Calculated properties

crystal  space group  case  functional  remark  result
Pca2₁ HfO2 with Sc on 6.25% and V on 6.25% of the cation sites  -  zero stress, single Hf28Sc2V2O64 SQS, homogeneous polarization switching via Pbcm, O ions crossing the cation planes  r²SCAN+rVV10  not checked against measurements  switching barrier 133.2 meV per formula unit; energy of the reversed state relative to the start, with the dopants left in place 2.3 meV per formula unit; spontaneous polarization (half the charge switched along c) 78.2 μC/cm²
MoOCl4 adsorbed on Si-terminated tetragonal MoSi2(112) precovered with 6.5 Cl per nm²  -  1.24 nm² cell  r²SCAN+rVV10//rev-vdW-DF2  the same calculation in rev-vdW-DF2 missed its lab check on clean surfaces; the surface itself rearranges; the layer rearranges into a higher form than its reference, and a lower one may exist; an adsorbed state may be short-lived; it may split as it lands; may include a further rebuilding of the surface; it binds differently on the clean surface  change in adsorption energy from the clean surface (positive if weaker) 1.77 eV
Pca2₁ HfO2 with Mg on 6.25% and Mo on 6.25% of the cation sites  -  cell and ions relaxed to zero stress, single Hf28Mg2Mo2O64 SQS cell  DFT-PBEsol  not checked against measurements  lattice constant a 5.222 Å; lattice constant b 4.997 Å; lattice constant c 5.032 Å
vapor-phase oxidative addition (OA) step RhCl(CO)2 + HF → RhHClF(CO)2  -  -  transition-state theory with Eckart tunneling on CCSD(T)//ωB97X-D3(BJ)  the same calculation in ωB97M-V missed its lab check on rates; may be far slower at low pressure; its basis overbinds saddles with such heavy atoms, so the barrier is probably too low  log10 of the rate constant in cm³ molecule⁻¹ s⁻¹ (100 °C, high-pressure limit) -22.1; log10 of the rate constant in cm³ molecule⁻¹ s⁻¹ (200 °C, high-pressure limit) -20.1; log10 of the rate constant in cm³ molecule⁻¹ s⁻¹ (300 °C, high-pressure limit) -18.8; log10 of the rate constant in cm³ molecule⁻¹ s⁻¹ (400 °C, high-pressure limit) -17.9
HI on Ru(0001) precovered with C8H12 (1,5-cyclooctadiene) at 1.3 per nm²  -  1.59 nm² cell, cod: 1,5-cyclooctadiene  optB88-vdW//rev-vdW-DF2  the same calculation in rev-vdW-DF2 missed its lab check on clean surfaces; an adsorbed state may be short-lived; the clean surface's cell may differ in width  change in adsorption energy from the clean surface (positive if weaker) 0.05 eV
aqueous-phase scission of the silicon–germanium bond in SiH2(GeH3)-GeH3 (a molecular model for SiGe) by HF  -  1 additional explicit water molecule(s), etchant 1 mol/L, associative pathway  PBE0-D3(BJ)/SMD//B3LYP-D4  this method missed its lab check  Gibbs energy of the reactant complex relative to the separated reactants (25 °C) 25.8 kJ/mol; Gibbs energy of the intermediate relative to the separated reactants (adduct, 25 °C) 132.1 kJ/mol; Gibbs energy of the second transition state relative to the separated reactants (Si-Ge breaks and H transfer, 25 °C) 139.1 kJ/mol
siloxane-bridged bare quartz SiO2(0001) (α phase)  -  one impact of a neutral 25 eV Ar atom, incident along the normal, aimed at a point 0.1 Å from the highest Si atom, on a line that passes 1.57 Å from O at the top and 1.51 Å from O 0.1 Å below the top, slab at 0 K, depths below the host's highest atom, negative above it  r²SCAN molecular dynamics  one trajectory, not a mean  depth of the projectile (at 1.2 fs) -3.12 Å; depth of the projectile (at 7.1 fs) -2.47 Å; depth of the projectile (at 13.1 fs) -1.82 Å; depth of the projectile (at 19.5 fs) -1.18 Å; depth of the projectile (at 24.4 fs) -0.83 Å; depth of the projectile (at 38.5 fs) -0.85 Å
TiN(111), with a full layer of NH in the places of the next N  -  C atom (bonded to 3 H and C; one of 3 alike) of intact adsorbed AlEt3, coverage 1.08 per nm²  r²SCAN on r²SCAN+rVV10 geometries  an idealized termination  Bader charge of C (ground state) 0.01 e
gas-phase DEA reaction ReOF5 + e⁻ → ReOF4⁻ + F  -  -  CCSD(T)//ωB97X-D3(BJ)  not checked against measurements; some of this molecule's thresholds have a large triples correction  thermochemical threshold energy at 0 K -0.12 eV
amorphous In-Ga oxide (In:Ga = 2:1)  -  O atom (bonded to 4 In; 4.00 Å from the defect) at interstitial H (charge +1; as a hydroxyl; nearest metals In at 2.4 Å, In at 2.4 Å, In at 3.0 Å, Ga at 3.1 Å and Ga at 3.1 Å)  DFT-r2SCAN  such values missed their lab check; a learned potential made the glass  quadrupole coupling C_Q of ¹⁷O 3.41 MHz; field-gradient asymmetry η 0.58
OH-terminated amorphous Ta2O5 (4.7 OH nm⁻²)  -  surface O atom (bonded to H and 3 Ta; 2.5 Å below the adsorbate-free surface's top heavy atom) beside intact adsorbed pyridine, adsorbate coverage of 0.79 per nm²  PBEsol ΔSCF on r²SCAN+rVV10 geometries  its lab check passed, but had no case like this; one small patch, and a learned potential made the glass; the surface is metastable, as it has a lower form  core-level O 1s binding energy (from the vacuum level of the adsorbate-free surface, calibrated to one measured line) 536.89 eV; core-level O 1s binding-energy shift (relative to the substrate's own line) 1.55 eV
InAl3P4  P-43m  Cr-on-In substitution (CrIn), ordered alloy  DFT-r2SCAN  -  Bader charge of the Cr atom (defect charge +1) 1.14 e; Bader charge of the Cr atom (defect charge 0) 1.13 e; Bader charge of the Cr atom (defect charge -1) 1.02 e; Bader charge of the Cr atom (defect charge -2) 0.83 e
Pt at the Σ3 (112)[1-10] symmetric tilt grain boundary in fcc Rh  -  one solute atom per 0.71 nm²  DFT-r2SCAN  not checked against measurements  free-surface segregation energy from a substitutional site in bulk Rh (negative if bound) (solute left where the cleavage finds it) -0.28 eV
amorphous In-Ga-Zn-O (In:Ga:Zn = 3:2:1)  -  H atom (of a hydroxyl; nearest O at 0.975 and 1.93 Å; its O has Ga at 1.97 Å (which has 5 O), In at 2.22 Å (6 O), In at 2.47 Å (6 O)) at interstitial H (charge +1; as a hydroxyl; nearest metals Ga at 2.4 Å, In at 2.6 Å, Ga at 2.7 Å, Ga at 2.7 Å and In at 3.2 Å)  DFT-r2SCAN  such values missed their lab check, which had only other elements; a learned potential made the glass  quadrupole coupling C_Q of ²H 0.265 MHz; field-gradient asymmetry η 0.09
RhAl  Pm-3m  Ga migration by the vacancy mechanism, on Rh's site, paired with a vacancy of Rh  RPBE on r²SCAN geometries  not checked against measurements  solute-vacancy binding energy (positive if they attract) 0.16 eV
m-HfO2  -  Lu-on-Hf substitution paired with Cu in an interstitial position (Lu_Hf–Cu_i), energetically preferred configuration in each charge state  DFT-HSE06  the supercell may bias an open shell's anisotropy; not checked against measurements  lowest principal value of the elastic dipole (positive if it expands the crystal) (charge +1, Fermi level at the valence band top) 7.8 eV; middle principal value of the elastic dipole (positive if it expands the crystal) (charge +1, Fermi level at the valence band top) 14.0 eV; highest principal value of the elastic dipole (positive if it expands the crystal) (charge +1, Fermi level at the valence band top) 21.4 eV
substitutional Sc at a site 2.5 Å below the Cu(110) surface  -  -  BEEF-vdW on rescaled rev-vdW-DF2 geometries  the same calculation in rev-vdW-DF2 missed its lab check on pure metals  substitution energy (Sc taken from solid Sc, Cu returned to solid Cu) -0.45 eV; segregation energy (from the like site 3.7 Å deep, negative if this site is favored) -0.27 eV
gas-phase silylation Ni(Me-amd)2 + SiH4 → Ni(Me-amd)(SiH3) + HMe-amd  -  HMe-amd: N,N'-dimethylacetamidine, Me-amd: N,N'-dimethylacetamidinate  r²SCAN-D4//ωB97X-D3(BJ)  not checked against measurements; the saddle lies below the separated products; part of the path wasn't followed, so the barrier may be higher  activation enthalpy at 298 K (from separated reactants, singlet path) 32.0 kJ/mol
β-Si3N4  -  Tc-on-Si substitution (TcSi), charge +1, spin 1, about Cs symmetry, nucleus: N with 2 Si at 1.76 Å and 1 Tc at 1.92 Å, 1.92 Å from the atom with the most spin  DFT-HSE06  -  principal ¹⁴N hyperfine value (smallest in size) -3.15 MHz; principal ¹⁴N hyperfine value (middle in size) 4.59 MHz; principal ¹⁴N hyperfine value (largest in size) -4.89 MHz; core-polarization part of the isotropic ¹⁴N hyperfine coupling -3.17 MHz
diamond cubic Si  Fd-3m  S on Si's site next to interstitial F, charge 0, spin 1/2, about Cs symmetry, nucleus: Si with 1 F at 1.62 Å and 3 Si at 2.32 to 2.33 Å, 4.42 Å from the atom with the most spin  DFT-HSE06  probably depends on the cell's size; sensitive to the k-mesh  net spin on the atom (in its Voronoi cell) 0.020 electrons; net s spin on the atom (in its PAW sphere) 0.002 electrons; net p spin on the atom (in its PAW sphere) 0.003 electrons; net d spin on the atom (in its PAW sphere) 0.001 electrons
AsH3 on hydroxylated bixbyite In2O3(111) with 3.4 bridging OH per nm²  -  0.56 intact molecules per nm²  r²SCAN+rVV10  -  shortest bond from adsorbate As to surface In 2.89 Å; largest change in As-H bond length on adsorption -0.014 Å
amorphous In-Zn mixed oxide with a molar In-to-Zn ratio of 5:1  -  O atom (bonded to 4 In at 2.10 to 2.39 Å), quenched sample no. 6, free of defects  LAK on r²SCAN geometries  such values missed their lab check; a learned potential made the glass  quadrupole coupling C_Q of ¹⁷O -4.10 MHz
α-Al2O3  R-3c  La-on-Al substitution paired with Cu in an interstitial position (La_Al–Cu_i), charge 0, spin 1/2, about C1 symmetry, nucleus: O with 4 Al at 1.87 to 2.09 Å, 3.32 Å from the atom with the most spin  r²SCAN on HSE06 geometries  this charge is never the stable one; in a test radical the isotropic part was over 25% off the all-electron value  isotropic ¹⁷O hyperfine coupling a -29.9 MHz; axial ¹⁷O hyperfine coupling b (A∥ = a + 2b) -2.74 MHz
an intermediate of the gas-phase ligand exchange ScCp3 + AlCl3 → ScCp2Cl + AlCpCl2  -  singlet, with both the old and the new bonds  ωB97X-D3(BJ)  -  Al-C distance (bond that the reaction forms) 2.04 Å; Al-C Mayer bond order (bond that the reaction forms) 0.97
splitting of CH2NH2* into CH2* and NH2* on the Ni2Al3(10-11) surface with aluminum as the outermost layer  -  -  harmonic transition-state theory on optB88-vdW//rev-vdW-DF2  the same calculation in rev-vdW-DF2 missed its lab check on barriers  log10 of the forward rate constant in s⁻¹ (200 °C) 1.7; log10 of the forward rate constant in s⁻¹ (300 °C) 3.9; log10 of the forward rate constant in s⁻¹ (400 °C) 5.5; log10 of the backward rate constant in s⁻¹ (300 °C, per site at unit coverages) -7.3
the gas-phase ligand exchange Ir(cod)Cp + AlH3 → IrH(cod) + AlH2Cp  -  cod: 1,5-cyclooctadiene  PBE0-D3(BJ)//ωB97X-D3(BJ)  not checked against measurements  reaction enthalpy at 298 K 140.3 kJ/mol
bilayer of H-WSeTe (Se-W-Te from the bottom) on H-WSeTe (Te-W-Se from the bottom) sliding from AbA BcB to AbA CaC stacking  -  anion positions in capital letters, lowest atomic plane first  rev-vdW-DF2  not checked against measurements; sensitive to the choice of valence shells  energy of a shear domain wall (Frenkel-Kontorova model) 0.981 eV/nm; energy of a tensile domain wall (Frenkel-Kontorova model) 1.518 eV/nm; width of a tensile domain wall (Frenkel-Kontorova model) 5.83 nm
interstitial O near the interface of SiO2 on the polar faces of Al0.25Ga0.75N  -  2.4 Å into the Al0.25Ga0.75N from interface 2, the N face, (000-1), of Al0.25Ga0.75N against SiO2, bonded to 2 Al + 2 Ga at charge +2, bonded to 2 Al + 1 Ga at charge -2  TASK  one site in one model; includes a wider rearrangement of the stack; not converged with the cell's size; an unsure charge correction; the same calculation in HSE06 missed its lab check  effective correlation energy U (charge -1) -1.08 eV
planar-constrained hexagonal h-AlN with 8.33% of the cations replaced by Li and 16.7% by Hf  -  cell and ions relaxed to zero stress, single Al36Hf8Li4N48 SQS cell  DFT-r2SCAN  not checked against measurements  energy relative to the wurtzite phase 109.5 meV per formula unit
added nitrogen atom in amorphous Ti35Al15N50  -  not ZPE-corrected, mean across cells  PBEsol on rescaled r²SCAN geometries  not checked against measurements; an unconverged hop may be higher; exchange with the host's own atoms wasn't searched, and may be easier; for H in metallic glasses such barriers are mostly above the measured ones; a learned potential made the glass  activation energy of permeation (per atom, from N2 gas) 1.36 eV; activation energy of diffusion 3.40 eV
beta-Ga2O3  C2/m  Ca on Ga's site next to a vacancy of Ga, on the Ga site with 4 O neighbours at a mean 1.84 Å and the Ga site with 6 O neighbours at a mean 2.00 Å, net spin 1 μB at charge +1 and 2 μB at charge 0  DD-r²SCAN + one-dimensional multiphonon theory with HSE06 coupling  the same atoms are lower as another defect; the spin is unsure; may be a broken-symmetry spin state; the carrier's state changes on the way, so the curve is extrapolated; from an extrapolated curve; other routes probably dominate; such values missed their lab check badly, and real capture can be far faster  direct multiphonon capture cross-section at 300 K (electron capture at charge +1) 1.4e-23 cm²
wurtzite AlN  P63mc  O on N's site next to O on N's site, charge +1, spin 1/2, about Cs symmetry  DD-PBE0 on HSE06 geometries  this charge is never the stable one  net spin on all the Al atoms 0.58 electrons; net spin on all the N atoms 0.23 electrons; net spin on all the O atoms 0.19 electrons